{"compound": "Sr₄Bi₂O", "space_group": "I4/mmm", "method": "DFT (PBEsol)", "effective mass of electrons [mₑ]": 0.18}
{"compound": "BaSrLi2Bi2Te6", "space_group": "Pm", "method": "DFT (r2SCAN)", "effective mass of electrons [mₑ]": 0.23}
{"compound": "ZrSnGeSiO₈", "space_group": "Pm", "method": "DFT (r2SCAN)", "effective mass of electrons [mₑ]": 0.46}
{"compound": "ScPbIO₆", "space_group": "P312", "method": "hybrid DFT (HSE06)", "effective mass of electrons [mₑ]": 0.72}
{"compound": "Hf₃ZrS₂Se₆", "space_group": "Pm", "system": "sheet, N = 2 layers", "method": "r2SCAN+D3(BJ)", "remark": "doubtful", "effective mass of electrons [mₑ]": 0.42}
{"compound": "LiScI₄", "space_group": "C2/m", "system": "sheet, N = 2 layers", "method": "DFT (LDA)", "remark": "doubtful", "effective mass of electrons [mₑ]": 0.67}
{"compound": "KLiSeO₄", "space_group": "Imm2", "method": "hybrid DFT (HSE06)", "effective mass of electrons [mₑ]": 0.60}
{"compound": "Ba₂PN₃", "space_group": "Cmcm", "method": "SCAN", "effective mass of electrons [mₑ]": 0.56}